Computed values

With RPBE at r²SCAN's lattice, we obtain for the phosphorus–hydrogen complex (P_Si–H_i) in 4H-SiC (4H polytype, charge state 0, point group Cs) a hydrogen–phosphorus bond distance in the defect center of 1.624 Å.
Calculations on the indium–vacancy complex (InZn–VZn) in ZnO (charge -1, atom: In with 4 O at 1.99 to 2.20 Å, part of the defect) with DFT-r2SCAN yield a net Bader charge on In in the ground state of 1.83 e.
With HSE06 ΔSCF on r²SCAN geometries, we obtain for a Ga atom (with a share of the trapped electrons; neighbours O at 1.98, 1.99 and 2.20 Å; nearest metal Ga at 2.96 Å; 1.98 Å from the defect) at interstitial H (charge -1; as a hydroxyl; nearest metals Ga at 2.0 Å, Ga at 2.5 Å, Ga at 2.5 Å, Ga at 3.1 Å and Ga at 3.7 Å) in amorphous-phase Ga2O3 (remark: not checked against measurements; a learned potential made the glass; metals trap two of the electrons, and in HSE06 such forms are almost never as stable as charge +1; without the cell's charged background, about 0.2 eV higher per unit of positive charge) a XPS chemical shift ΔE_b of the Ga 2p level relative to its mean in the defect-free film of -1.34 eV.
With DFT-HSE06, we obtain for Pca2₁ Hf0.5Zr0.5O2 with 12.5% C on the cation sites (fully relaxed (zero stress), one Hf14Zr14C4O64 SQS realization, single ferroelectric domain, Voigt axes 1 ∥ long lattice vector and 3 ∥ P counted from fluorite) (remark: not checked against measurements) a piezoelectric coefficient e31 of -0.70 C/m², a piezoelectric coefficient e32 of -1.27 C/m², a piezoelectric coefficient e15 of -0.21 C/m² and a piezoelectric coefficient e24 of 0.35 C/m².